{"compound": "S substituting for O near the interface of amorphous HfO2 on single-layer MoS2", "system": "1.4 Å into the amorphous HfO2 from interface 2, at a site bonded to 3 Hf", "method": "HSE06+D3(BJ)", "remark": "one site in one model; this method missed its lab check", "isotropic S-33 hyperfine coupling of the atom with the most spin (charge state +1) [MHz]": 41.6}
{"compound": "O vacancy with added SH near the interface of amorphous HfO2 on amorphous In2O3", "system": "0.6 Å into the amorphous In2O3 from interface 1", "method": "HSE", "remark": "one site in one model; the passivant doesn't stay bonded at the defect; its depth differs with its charge; this method missed its lab check", "isotropic S-33 hyperfine coupling of the atom with the most spin (charge state +6) [MHz]": 40.3}